DFT results

Calculations on the (100) surface of Cs2NaSbF6 (space group Fm-3m) with r2SCAN+rVV10 yield an E_surf of 0.23 J m⁻².

Calculations on Co₄Be₁₇Al₃ (space group P4̄m2) with r²SCAN yield a calculated energy gap of 0.00 eV.

Calculations on RhBi2 (space group Fm-3m) with r2SCAN+D3 yield a density ρ of 11.79 g/cm^3, an energy relative to competing phases of 92 meV per atom and a N(E_F) of 0.57 per eV per atom. In experiments on RhBi2 (α, P21/c), the density is 11.94 g/cm³ (X-ray).

Calculations on Tm2Zr5Nb (space group Amm2) with r²SCAN yield a density ρ of 7.68 g/cm^3, an energy relative to competing phases of 97 meV per atom and a N(E_F) of 0.72 per eV per atom.